DFT results

* pseudomorphic Pt on bare c-TaN(100): r2SCAN+rVV10 (remark: this method missed its lab check on wetting; includes a change of the substrate itself; a soft, vacancy-free slab, unlike the real crystal) energy cost per atom of growing monolayer 3 from strain-free bulk metal 0.21 eV
* pseudomorphic Ti on bare c-TaN(100): r2SCAN+rVV10 (remark: this method missed its lab check on wetting; includes a change of the substrate itself; a soft, vacancy-free slab, unlike the real crystal) energy cost per atom of growing monolayer 3 from strain-free bulk metal 0.15 eV